Simulation summary

Formula  System  Functional  Remark  Result
biaxially strained H-covered Ge(001)-(2×1), ε = −3.0%  reaction H* + H* → H2(g) (recombinative desorption; both atoms leave one Ge atom) with both atoms from the first of two neighbouring top atoms that aren't dimerised (GeH-H and GeH-H), in-plane supercell area 2.41 nm²  r2SCAN+rVV10  not checked against measurements  overall reaction energy, products separated 0.85 eV; surface reaction energy excluding product desorption 1.05 eV
surface decomposition of CH2CC* to CHCC* + H* on the Si termination of tetragonal-phase MoSi2(112)  -  r2SCAN+rVV10//rev-vdW-DF2  not checked against measurements  ΔrE for separately adsorbed species -0.47 eV
surface decomposition of SiH3Cl* to SiH3* + Cl* on the Si termination of TiSi2(111) in the C54 phase  -  rev-vdW-DF2  not checked against measurements; a pose with a barely broken bond is lower  ΔrE for separately adsorbed species -0.38 eV
ring opening of adsorbed cyclo[CCCH2CH2CH(O)CCHCH2] to CCHCH2CCCH2CH2CHO* on Ir(211)  -  RPBE//rev-vdW-DF2  not checked against measurements  ΔrE for separately adsorbed species -0.81 eV
Al(C2H5)3F + RuF4 → Al(C2H5)2F + Ru(C2H5)F4 reaction with all species adsorbed on Al-terminated RuAl(100)  -  RPBE//rev-vdW-DF2  this method puts whole depositions too far uphill  ΔrE for separately adsorbed species -0.13 eV
*CH2OH → *CHOH + *H on NiSi2(111) (Si-terminated)  -  r2SCAN+rVV10//rev-vdW-DF2  not checked against measurements  ΔrE for separately adsorbed species 0.83 eV
the reaction Me-amd* + N2H4* → HMe-amd* + NH2NH* on Rh(111)  HMe-amd: N,N'-dimethylacetamidine, Me-amd: N,N'-dimethylacetamidinate  rev-vdW-DF2  not checked against measurements  ΔrE for separately adsorbed species -0.36 eV
fluorine-functionalized amorphous SiO2 at a coverage of 4.1 F/nm²  reaction SiMe3(NMe2) → SiMe3* + NMe2* (opening one of the surface's Si-O bonds; SiMe3(NMe2) = (dimethylamino)trimethylsilane), in-plane cell area 1.45 nm²  rev-vdW-DF2//r2SCAN+rVV10  not checked against measurements; one patch of a glass that a learned potential made; the slab has a lower form  ΔEr for forming the adsorbed products from the non-interacting reactants, with the surface annealed -1.08 eV
the reaction CH3O* → HCHO* + H* on Si-terminated MnP-type RhSi(011) (axes b < a < c)  -  r2SCAN+rVV10//rev-vdW-DF2  not checked against measurements  ΔrE for separately adsorbed species 0.57 eV
reaction Rh(CH2CHCH)* → Rh* + CH2CHCH* on Al/Rh-terminated RhAl(110)  -  r2SCAN+rVV10//rev-vdW-DF2  this method puts whole depositions too far uphill  ΔrE for separately adsorbed species 0.66 eV
bare Ru(0001)  reaction MoO2Cl2 → MoOCl2* + O* at a full inhibitor layer of acetic acid (bound by AcOH → C2H3O2* + ½ H2; 7.6 per nm²), less one molecule per cell,, 1.57 nm² cell  rev-vdW-DF2//r2SCAN+rVV10  not checked against measurements  energy change of reaction from isolated reactants to adsorbed products 0.00 eV
W(110) bearing 0.9 terrace Cl per nm²  etch step *WOCl3 + *Cl → WOCl4(g) (the W is an adatom, and takes Cl from the terrace), 1.13 nm² slab cell  RPBE//r2SCAN+rVV10  not checked against measurements  ΔE_rxn including desorption of the products 3.49 eV; reaction energy to the adsorbed product in its lowest form found 1.38 eV; desorption energy of the gas-phase product from its most stable adsorbed configuration found 2.12 eV
reaction Al(N(CH3)2)3Cl* → Al(N(CH3)2)2Cl* + N(CH3)2* on Al-terminated θ-CuAl2(001)  -  rev-vdW-DF2  this method puts whole depositions too far uphill  ΔrE for separately adsorbed species -0.09 eV
β-Si3N4(0001) terminated with 6.0 Cl/nm² and 6.0 NH/nm²  reaction Cl* + BuSH → SBu* + HCl (BuSH = butanethiol), in-plane cell area 1.50 nm²  optB88-vdW//r2SCAN+rVV10  not checked against measurements  energy change of reaction from isolated reactants to adsorbed products -0.11 eV; energy of the separated products relative to the separated reactants 0.15 eV; gaseous product desorption energy 0.27 eV
surface decomposition of WOI* to WI* + O* on the Si termination of tetragonal-phase WSi2(112)  -  r2SCAN+rVV10//rev-vdW-DF2  this method puts whole depositions too far uphill; the surface itself rearranges  ΔrE for separately adsorbed species 0.03 eV
the reaction SiFI3* → SiI3* + F* on Co/Si-terminated CoSi(100)  -  r2SCAN+rVV10//rev-vdW-DF2  not checked against measurements; the slab's lower magnetic state isn't used  ΔrE for separately adsorbed species 0.21 eV
the reaction CH2C* → CHC* + H* on Co(0001)  -  rev-vdW-DF2  not checked against measurements  ΔrE for separately adsorbed species -0.21 eV
non-crystalline HfO2 with 6.7 surface OH groups per square nanometer  reaction MoO2Cl2 → MoO2Cl* + Cl* at a full inhibitor layer of acetylacetone (enol) (bound by Hacac + OH* → C5H7O2* + H2O; 3.3 per nm²), less one molecule per cell,, in-plane cell area 1.19 nm²  rev-vdW-DF2//r2SCAN+rVV10  not checked against measurements; one patch of a glass that a learned potential made  energy change of reaction from isolated reactants to adsorbed products -0.89 eV
surface reaction SiH4_ads → SiH3_ads + H_ads on Mo(110) with 4.5 × 10¹⁴ cm⁻² of preadsorbed N(CH3)2  slab cell with a surface area of 1.12 nm²  RPBE//rev-vdW-DF2  not checked against measurements; the layer rearranges into a higher form than its reference, and a lower one may exist; an adsorbed state may be short-lived; it may split as it lands  ΔrE for separately adsorbed species -0.98 eV
hydroxylated rutile SnO2(110) with 4.7 terminal and 4.7 bridging OH groups per nm²  reaction O-Sn(NMe2)3* → O-SnH(NMe2)2* + MeN=CH2 (β-hydride elimination; following O-H* + Sn(NMe2)4 → O-Sn(NMe2)3* + HNMe2; the grafted Sn is bonded to one O and one OH of the surface), in-plane supercell area 1.29 nm²  r2SCAN+rVV10  not checked against measurements; sensitive to the slab's thickness  reaction energy including product desorption, at the best site found 1.29 eV
mono-Cl-terminated Si(111), one Cl per top-layer Si  etch step (*Si)SiCl3 + *Si-Cl → *Si-*Si + SiCl4(g), where the two that stay were already bonded before the step (SiCl4 leaving, with a neighbour's Cl; once the site has reacted with 2 HCl), 1.15 nm² slab cell  HSE06-D3(BJ)//r2SCAN+rVV10 with a ωB97M-V cluster correction  not checked against measurements; includes the strain of a crowded layer  reaction energy excluding product desorption -0.59 eV
SiHF* dissociation to SiH* + F* on Si-terminated PtSi(011) (cell axes ordered b < a < c)  -  rev-vdW-DF2  not checked against measurements  ΔrE for separately adsorbed species -0.38 eV
non-crystalline Al2O3 with 7.2 surface OH groups per square nanometer  reaction O-H* + SiH4 → O-SiH3* + H2, in-plane cell area 1.11 nm²  HSE06-D3(BJ)//r2SCAN+rVV10  not checked against measurements; one patch of a glass that a learned potential made; other bonds change too; the slab has a lower form  energy change of reaction from isolated reactants to adsorbed products -0.75 eV; energy of the separated products relative to the separated reactants -0.61 eV; gaseous product desorption energy 0.14 eV
Au(111) bearing 3.4 terrace Cl per nm²  etch step *AuCl + *Cl → AuCl2(g) (the Au is an adatom, and takes Cl from the terrace), 1.16 nm² slab cell  RPBE//r2SCAN+rVV10  not checked against measurements; the open-shell product is less sure  ΔE_rxn including desorption of the products 0.36 eV; energy change on desorption of the gaseous product 1.13 eV; desorption energy of the gas-phase product from its most stable adsorbed configuration found 1.14 eV
wurtzite CoO(0001) with 5.7 bridging OH per nm² (a model of cobalt's native oxide)  reaction [C4H9S]* + MoCl5 → Cl* + [C4H9S]MoCl4 at a full inhibitor layer of butanethiol (bound by BuSH + OH* → C4H9S* + H2O; 5.7 per nm²), less one molecule per cell,, 1.40 nm² cell  rev-vdW-DF2//r2SCAN+rVV10  not checked against measurements; in the adsorbed product the ligand only bridges to the surface; its electronic state is in doubt; other bonds change too; this method nearly closes the oxide's gap  energy change of reaction from isolated reactants to adsorbed products -0.95 eV
the reaction O2* → 2 O* on Ru/Si-terminated CsCl-type RuSi(110) precovered with 13.4 O per nm²  0.97 nm² cell  optB88-vdW//rev-vdW-DF2  not checked against measurements; the surface itself rearranges; the layer rearranges into a higher form than its reference, and a lower one may exist; an adsorbed state may be short-lived; it may split as it lands; the layer rearranges into a lower form than its reference; the layer has a lower arrangement that the search missed; may include a further rebuilding of the surface  ΔrE for separately adsorbed species -3.21 eV
hydroxylated m-ZrO2(-111) surface (4.5 bridging OH/nm²)  reaction [C4H8O]H* + Hf(NMe2)4 → [C4H8O]Hf(NMe2)3* + HNMe2 (Hf(NMe2)4 = tetrakis(dimethylamido)hafnium) at a full inhibitor layer of butanal (bound by butanal + H* → C4H9O*; 3.0 per nm²), less one molecule per cell,, in-plane cell area 1.33 nm²  r2SCAN+rVV10  not checked against measurements  energy change of reaction from isolated reactants to adsorbed products -1.63 eV
conversion of cyclo[CH2CH2CH2CH2CH2]* to cyclo[CH2CH2CH2CH2CH]* + H* over IrSi(011) (Si-terminated, axes chosen so that b < a < c)  -  RPBE//rev-vdW-DF2  not checked against measurements  ΔrE for separately adsorbed species -0.17 eV
*AlH2(CH3) → *AlH(CH3) + *H on Al3Ti(110) (Al-terminated)  -  r2SCAN+rVV10//rev-vdW-DF2  this method puts whole depositions too far uphill  ΔrE for separately adsorbed species 0.07 eV
a-SiOC (9 at.% C, H-free, Si42C10O64 supercell)  reaction Si-C + NH3 → Si-NH2 + H-C of one molecule with one Si-C bond, single typical site, bond length 1.89 Å, target Si coordination: 2 O and 2 C, leaving C coordination: 4 Si, angles to the bond at C: 84°, 103°, 112°  PBE0-D3(BJ) on r2SCAN+rVV10 geometries  the same calculation in r2SCAN+rVV10 missed its lab check on reaction energies; the glass is a bond-switching model; other bonds change too  energy of the product minus that of the free molecule plus the empty glass 0.83 eV
the reaction Al(CH3)* → Al* + CH3* on Ni(111)  -  rev-vdW-DF2  this method puts whole depositions too far uphill  ΔrE for separately adsorbed species 0.59 eV
amorphous MoO3 with an OH density of 4.1 nm⁻², as a model of native Mo oxide  reaction [C4H9S]* + MoO2Cl2 → Cl* + [C4H9S]MoO2Cl at a full inhibitor layer of butanethiol (bound by BuSH + OH* → C4H9S* + H2O; 4.1 per nm²), less one molecule per cell,, in-plane cell area 1.46 nm²  optB88-vdW//r2SCAN+rVV10  not checked against measurements; in the adsorbed product the ligand only bridges to the surface; one patch of a glass that a learned potential made  energy change of reaction from isolated reactants to adsorbed products -0.05 eV